First-principles data

PET-OMat-S (machine-learned potential) run on WNb2ZrP4 (Pmm2) (remark: without LO-TO splitting) finished: top optical phonon = 395 cm⁻¹
PBEsol run on Pd4CdSc (F-43m) (remark: without LO-TO splitting) finished: top optical phonon = 325 cm⁻¹
rVV10 run on SnCl3 (C2/m), at 8 gigapascals (remark: doubtful: the cells may differ in a second way, such as a distortion that only some of them made, so their differences needn't come from the stated change; without LO-TO splitting) finished: top optical phonon = 357 cm⁻¹
HSE06 run on NaIF (I4/mmm) (remark: without LO-TO splitting) finished: top optical phonon = 328 cm⁻¹